DFT results

Calculations on Ba2ScGaO4F2 [I4/mmm] (+0.5% biaxial strain in the (110) plane) with DFT (LDA) yield an a-axis lattice constant of 5.640 angstrom, a cell length c of 8.259 angstrom, a calculated density of 6.211 g/cm3, an average nearest-neighbour interatomic distance of 2.147 angstrom, a smallest first-neighbour distance of fluorine of 2.055 angstrom and a longest F bond length in the first coordination shell of 2.075 angstrom.